amorphous InGaZnO_x (In/Ga/Zn molar ratio 1/4/1), Ga atom (with a share of the trapped electrons; neighbours O at 1.85, 1.90 and 2.00 Å; nearest metal In at 2.61 Å; 2.61 Å from the defect) at interstitial H (charge -1; as a hydroxyl; nearest metals Ga at 2.3 Å, Ga at 2.4 Å, Ga at 2.6 Å, Ga at 2.7 Å and Ga at 2.8 Å) / LAK ΔSCF on r²SCAN geometries (remark: not checked against measurements; a learned potential made the glass; metals trap two of the electrons, and in HSE06 such forms are almost never as stable as charge +1; includes a lasting rearrangement of the glass; without the cell's charged background, about 0.2 eV higher per unit of positive charge) / ΔBE(Ga 2p) relative to the Ga mean in the defect-free film: -0.47 eV
cubic InAl₃As₄ (space group P-43m, #215), Pb_In, chemically ordered alloy, elemental reservoirs (Δμi = 0 for all species) / r²SCAN with HSE06 band edges (remark: not checked against measurements) / defect formation energy at mid-gap: 1.39 eV / most stable charge state with the Fermi level at midgap: 1 e
SiO₂(101) (α-cristobalite) with 4.9 F nm⁻², ligand transfer F* + HCOOH → HCOO* + HF, which hands HCOO to a top Si atom (originally bonded to 3 O and 1 F), in-plane supercell area: 1.63 nm2 / r²SCAN+rVV10 / O-Si separation at the saddle point (bond formed in the reaction): 1.72 Å / H-F separation at the saddle point (bond formed in the reaction): 1.07 Å / r(H-O) at the TS, bond broken: 1.28 Å / r(F-Si) at the TS, bond broken: 2.03 Å / lower limit of the imaginary vibrational frequency at the transition state: 158 1/cm
surface reaction Si₃H₈* → SiH₃SiH₂* + SiH₃* over Si-terminated C54-phase TiSi₂(111) pre-covered by 5.9 I atoms per square nanometre, periodic surface cell of 1.36 square nanometres / optB88-vdW//rev-vdW-DF2 (remark: the same calculation in rev-vdW-DF2 missed its lab check on clean surfaces' barriers; the layer rearranges into a higher form than its reference, and a lower one may exist; the surface itself rearranges; the layer has a lower arrangement that the search missed) / reverse Ea relative to isolated adsorbed products: 1.61 eV
an O vacancy near the interface of ZrO2/SiO2 on Si(001), 0.1 Å into the amorphous ZrO2 from interface 3, the second interface of SiO2 with ZrO2, at a site bonded to 1 Si + 2 Zr, Fermi level at the VBM of Si, against O2 molecules / HISS (remark: one site in one model; not checked against measurements) / defect formation energy in charge state +1: 6.39 eV / defect formation energy in charge state 0: 5.84 eV
clean GaAs(110) surface, neutral O atom on As's site, 1.35 nm² simulation cell / HSE06-D3(BJ)//r²SCAN+rVV10 (remark: r2SCAN+rVV10 missed its lab check; includes a rearrangement of the surface; the dopant has lost some of that site's bonds) / ΔE_seg from layer 6 to layer 2, negative when the atom prefers layer 2: -0.65 eV
Pt at the Σ5 (310)[001] symmetric tilt grain boundary in fcc Rh, substituting for Rh 1.8 Å from the boundary plane, one solute atom per 0.91 nm² / DFT-r2SCAN (remark: this method missed its lab check) / impurity segregation energy with respect to the substitutional position in bulk Rh (negative = attractive): -0.05 eV
W at an Mo site in a-Mo₂C, averaged over the different sites / DFT-r2SCAN (remark: not checked against measurements; a learned potential made the glass) / substitution energy relative to bulk W and bulk Mo: 0.19 eV
interstitial H in amorphous In-Ga-Mg oxide (In:Ga:Mg = 1:1:1), Fermi level at the conduction band minimum, against ½H2 / HSE06 (relaxed in HSE06) (remark: a learned potential made the glass; not checked against measurements) / inter-sample standard deviation of the defect formation energy at its most stable site, charge +1: 0.24 eV / standard deviation of the per-sample minimum formation energy over sites for q = -1 (non-hydride configurations excluded at q = -1): 0.08 eV
gaseous ReH3, name: rhenium trihydride / G0W0@ωB97X-D3(BJ)//ωB97X-D3(BJ) (remark: not checked against measurements; a ground state's spin is unsure) / EB of occupied level 1 (numbered from the HOMO, degenerate levels grouped): 8.9 eV / EB of occupied level 2 (numbered from the HOMO, degenerate levels grouped): 10.5 eV / EB of occupied level 3 (numbered from the HOMO, degenerate levels grouped): 10.6 eV / EB of occupied level 4 (numbered from the HOMO, degenerate levels grouped): 10.7 eV / EB of occupied level 5 (numbered from the HOMO, degenerate levels grouped): 10.8 eV / EB of occupied level 6 (numbered from the HOMO, degenerate levels grouped): 11.6 eV
diffusion of the Si vacancy along the coincidence interface of tetragonal MoSi2(110) with Si-terminated 3C-SiC(111), matched at 4:9 surface cells, rotated by 0.1°, SiC strained by -2% and -2.3% / RPBE (remark: the same calculation in r2SCAN missed its lab check; an idealized interface) / migration barrier in the easiest direction minus the bulk's, plus the segregation energy: -0.11 eV
shorted FeCAP made of (001)-oriented Pca21 Hf₀.₅Zr₀.₅O₂ and Mo(110) electrodes, bcc Mo strained to fit an ordered-alloy film of 8 cation layers, sharp interfaces, single domain, P defined relative to cubic fluorite, top-electrode interface with 100% La substitution in the outermost cation layer and 1/2 O removed per substituent, poled toward the top electrode / r²SCAN+rVV10 (remark: not checked against measurements) / E⊥ in the film (normal to the film plane, negative if opposing P): -0.3 MV/cm